Simulation summary

Calculations on Sc2V4Zn3N3 in C2/c with r2SCAN yield a scandium 3d density of states at the Fermi energy per eV per scandium atom of 0.54, a vanadium 3d density of states at the Fermi energy per eV per vanadium atom of 1.07, a zinc 3d density of states at the Fermi energy per eV per zinc atom of 0.015 and a nitrogen 2p density of states at the Fermi energy per eV per nitrogen atom of 0.069.
With r2SCAN, we obtain for YMoGe3 in P6_3/mmc an yttrium 4d density of states at the Fermi energy per eV per yttrium atom of 0.17, a molybdenum 4d density of states at the Fermi energy per eV per molybdenum atom of 0.81, a germanium 4s density of states at the Fermi energy per eV per germanium atom of 0.014 and a germanium 4p density of states at the Fermi energy per eV per germanium atom of 0.12.
With r2SCAN, we obtain for NiRu3As8 in P2/m a nickel 3d density of states at the Fermi energy per eV per nickel atom of 0.67, a ruthenium 4d density of states at the Fermi energy per eV per ruthenium atom of 0.59, an arsenic 4s density of states at the Fermi energy per eV per arsenic atom of 0.044 and an arsenic 4p density of states at the Fermi energy per eV per arsenic atom of 0.20.
With r2SCAN, we obtain for LaMg2Sn2 in I4/mmm a lanthanum 5d density of states at the Fermi energy per eV per lanthanum atom of 0.95, a lanthanum 4f density of states at the Fermi energy per eV per lanthanum atom of 0.15, a tin 5s density of states at the Fermi energy per eV per tin atom of 0.058 and a tin 5p density of states at the Fermi energy per eV per tin atom of 0.40.
With r2SCAN, we obtain for lithium ruthenate in C2/m a ruthenium 4d density of states at the Fermi energy per eV per ruthenium atom of 0.10 and an oxygen 2p density of states at the Fermi energy per eV per oxygen atom of 0.014.
With r2SCAN, we obtain for SrRhBN in P4/nmm a strontium 4d density of states at the Fermi energy per eV per strontium atom of 0.052, a rhodium 4d density of states at the Fermi energy per eV per rhodium atom of 0.79, a boron 2p density of states at the Fermi energy per eV per boron atom of 0.075 and a nitrogen 2p density of states at the Fermi energy per eV per nitrogen atom of 0.10.
With r2SCAN, we obtain for MnPd2Ag in P4/mmm a manganese 3d density of states at the Fermi energy per eV per manganese atom of 0.18, a palladium 4d density of states at the Fermi energy per eV per palladium atom of 0.15 and a silver 4d density of states at the Fermi energy per eV per silver atom of 0.065.
With r2SCAN, we obtain for YAlSi in Cmcm an yttrium 4d density of states at the Fermi energy per eV per yttrium atom of 0.40, an aluminum 3p density of states at the Fermi energy per eV per aluminum atom of 0.095 and a silicon 3p density of states at the Fermi energy per eV per silicon atom of 0.23.
Calculations on Ti2MnRh2CuAl2 in P-4m2 with r2SCAN yield a titanium 3d density of states at the Fermi energy per eV per titanium atom of 0.37, a manganese 3d density of states at the Fermi energy per eV per manganese atom of 0.41, a rhodium 4d density of states at the Fermi energy per eV per rhodium atom of 0.25, a copper 3d density of states at the Fermi energy per eV per copper atom of 0.14 and an aluminum 3p density of states at the Fermi energy per eV per aluminum atom of 0.19.
Calculations on MgRh4Sn6 in I-42m with r2SCAN yield a rhodium 4d density of states at the Fermi energy per eV per rhodium atom of 0.29, a tin 5s density of states at the Fermi energy per eV per tin atom of 0.028 and a tin 5p density of states at the Fermi energy per eV per tin atom of 0.18.
With r2SCAN, we obtain for HfNi5As in P4/mmm a hafnium 5d density of states at the Fermi energy per eV per hafnium atom of 0.31, a nickel 3d density of states at the Fermi energy per eV per nickel atom of 0.49, an arsenic 4s density of states at the Fermi energy per eV per arsenic atom of 0.12 and an arsenic 4p density of states at the Fermi energy per eV per arsenic atom of 0.43.
With r2SCAN, we obtain for Ca2MgZn3Al4 in P-4m2 a calcium 3d density of states at the Fermi energy per eV per calcium atom of 0.34, a zinc 3d density of states at the Fermi energy per eV per zinc atom of 0.012 and an aluminum 3p density of states at the Fermi energy per eV per aluminum atom of 0.57.
Calculations on Zr2TiNi2Pd2As4 in Pm with r2SCAN yield a zirconium 4d density of states at the Fermi energy per eV per zirconium atom of 0.23, a titanium 3d density of states at the Fermi energy per eV per titanium atom of 0.42, a nickel 3d density of states at the Fermi energy per eV per nickel atom of 0.18, a palladium 4d density of states at the Fermi energy per eV per palladium atom of 0.079, an arsenic 4s density of states at the Fermi energy per eV per arsenic atom of 0.005 and an arsenic 4p density of states at the Fermi energy per eV per arsenic atom of 0.073.
Calculations on Y2NiIr3Si4 in P-4m2 with r2SCAN yield an yttrium 4d density of states at the Fermi energy per eV per yttrium atom of 0.63, a nickel 3d density of states at the Fermi energy per eV per nickel atom of 0.44, an iridium 5d density of states at the Fermi energy per eV per iridium atom of 0.43 and a silicon 3p density of states at the Fermi energy per eV per silicon atom of 0.32.
Calculations on LiNpRh2 in P4/mmm with r2SCAN yield a neptunium 6d density of states at the Fermi energy per eV per neptunium atom of 0.41, a neptunium 5f density of states at the Fermi energy per eV per neptunium atom of 1.03 and a rhodium 4d density of states at the Fermi energy per eV per rhodium atom of 0.34.
With r2SCAN, we obtain for EuRhGe3 in I4mm a europium 5d density of states at the Fermi energy per eV per europium atom of 0.24, a europium 4f density of states at the Fermi energy per eV per europium atom of 0.88, a rhodium 4d density of states at the Fermi energy per eV per rhodium atom of 0.34, a germanium 4s density of states at the Fermi energy per eV per germanium atom of 0.047 and a germanium 4p density of states at the Fermi energy per eV per germanium atom of 0.23.